Computed values

We ran DFT-r2SCAN on the (11-1) surface of AlVO4 (space group P2/c) and found that its ionization potential (IP) is 7.60 eV.
We ran DFT-r2SCAN on Mn₂IrPd₂ (space group Cmmm) and found that its average volume per atom is 14.3 Å3/atom.
When Al4As2Se3 (space group Pnma) is calculated with r²SCAN+rVV10, the enthalpy of formation is -0.79 eV/atom.
When MgB₂C₂ (space group Cmce) is calculated with diffusion Monte Carlo on cohesion (with LDA's fixed nodes, against r²SCAN), the DMC correction to the cohesive energy is -0.10 eV/atom.